hybrid DFT (HSE06) run on Ni2HfGeO6 [No. 146] finished: theoretical VBM–CBM gap = 5.06 eV